crystal  symmetry  system  method  remark  result
Tl2MnCoBr6  P-3m1  +2.25% biaxial strain in the (0001) plane  PBE  -  strain normal to the (0001) plane -0.090 %
CaBi2Pb  P4/mmm  on the lattice of LaBi2Pb  WC  -  density of states within about 0.2 eV of the Fermi level 0.578 states/eV per atom; mean Fermi velocity 6.888 10⁵ m/s
CeBC  I4mm  -  PBEsol  -  density 5.939 g/cm³; mean distance to the nearest neighbour 1.764 Å; lattice constant a 3.759 Å; lattice constant c 6.447 Å; mean distance from the Ce site to its 10 nearest neighbours 2.704 Å
ordered NiGe₀.₅Si₀.₅  Pmc2₁  ε_biax = -1% in the (010) plane  PBEsol  -  density of states within about 0.2 eV of the Fermi level 0.286 states/eV per atom; energy relative to the unstrained cell 2.220 meV/atom; mean in-plane stress, positive in tension -2.912 GPa
Ba₂Cs₂Cl₃Br₃  Pmm2  in the unit cell of Cs₂Pb₂Cl₃Br₃  HSE06@PBE  -  calculated band gap 5.41 eV
NbHfN₂  P4/mmm  -  PBE  doubtful  mean Fermi velocity 8.129 10⁵ m/s
Al₃IrRu₄NbTi  Amm2  -  vdW-DF-cx  -  density of states within about 0.2 eV of the Fermi level 0.389 states/eV per atom
GeSb₂Se₄  -  ultrathin sheet  PBE  doubtful  work function 5.66 eV